Computed values

At the HSE06 hybrid DFT level, Ge3SeTe2 (space group Pmmn) (+2.4% [100] uniaxial strain, lateral dimensions fixed) shows a calculated electronic band gap of 0.62 eV. According to vdW-DF2, TlH2N (space group P21/m) (+1% biaxial strain in the (001) plane) (remark: doubtful: a label or description may not fit the structure that was computed) has a calculated electronic band gap of 0.79 eV. According to r2SCAN+D3(BJ), W2SeTe3 (space group Pm) (biaxially strained by +2.25% in the (001) plane, cell otherwise fixed) has a calculated electronic band gap of 0.00 eV. At the SCAN level, Pt3BaB (space group P4mm) shows a calculated electronic band gap of 0.00 eV. According to HSE06 hybrid DFT, Sn3SiO8 (space group C222) has a calculated electronic band gap of 3.61 eV. At the DFT-LDA level, Mg4S2SeTe (space group I-42m) shows a calculated electronic band gap of 2.06 eV. At the PBEsol+SOC level, LaN2 (space group Fm-3m) shows a calculated electronic band gap of 0.00 eV. According to evGW@r2SCAN, Ga2BN3 (space group Imm2) (under an applied pressure of 5 GPa) has a calculated electronic band gap of 4.42 eV. According to r2SCAN meta-GGA, NiPt3Mo (space group C2/c) has a calculated electronic band gap of 0.00 eV. At the HSE06 hybrid DFT level, SnZrCa2O6 (space group Pmm2) (cell parameters taken from Pb2ZrSnO6) shows a calculated electronic band gap of 4.60 eV. At the HISS level, Sn3Cu7Ni2 (space group Imm2) shows a calculated electronic band gap of 0.00 eV. According to evGW0@r2SCAN, Nb3TaGa4O16 (space group C2) (-3.6% uniaxial deformation along [001]) has a calculated electronic band gap of 5.18 eV. According to M06-SX, Bi2Ba6K3SbO3 (space group C2/m) has a calculated electronic band gap of 0.70 eV. According to HSE06 hybrid DFT, CaSn2S3 (space group P-3m1) (at 4.5 GPa) has a calculated electronic band gap of 0.68 eV. At the DFT (PBEsol) level, RuPdF6 (space group R-3) shows a calculated electronic band gap of 0.00 eV. At the DFT-LDA level, Al5Sb3Se3 (space group Pmm2) (+2.4% uniaxial deformation along [010]) shows a calculated electronic band gap of 0.73 eV. At the r2SCAN meta-GGA level, C14H24N2NiO15P4 (space group C2/c) shows a calculated electronic band gap of 3.02 eV. According to DFT (PBEsol), Ba4SbTe2Br (space group I4/mmm) has a calculated electronic band gap of 0.47 eV. At the PBEsol0 level, Ga3Al3Sb2PAs3 (space group Cm) (+1.5% uniaxial strain along [100]) shows a calculated electronic band gap of 2.15 eV. At the GW (G0W0@r2SCAN) level, GaAl4N5 (space group I-4) (+1% uniaxial strain along [110]) shows a calculated electronic band gap of 4.77 eV. At the CAM-B3LYP level, C10H10F6IN2P (space group C2/m) (biaxially strained by -1.5% in the (100) plane, cell otherwise fixed) shows a calculated electronic band gap of 7.76 eV. At the TPSSh level, PbCdLi2O4 (space group P2/m) shows a calculated electronic band gap of 1.50 eV. At the HSE06 hybrid DFT level, Hg2Sn5Se3Te4 (space group Imm2) shows a calculated electronic band gap of 0.00 eV. According to r2SCAN+D3(BJ), Zn5MgSiO8 (space group Immm) (cell parameters taken from Zn5CdSiO8) has a calculated electronic band gap of 1.99 eV.